Co3GaAl2 (space group P4/mmm) by DFT-r2SCAN => lattice constant a 2.832 Å, lattice constant c 8.479 Å, density 7.338 g/cm³, mean distance to the nearest neighbour 2.449 Å
CsAg2Cl3 (space group Immm) by GAM => electron effective mass 0.39 m_e